Crystal & Space group & Case & Method & Magnetic moment [Bohr magnetons per atom] \\
\hline
Ga3Co6Fe(010) slab & #11 & 8.0 Å film & DFT-HSE06 & 1.37 \\
Co5Fe & #123 & - & DFT-r2SCAN & 1.97 \\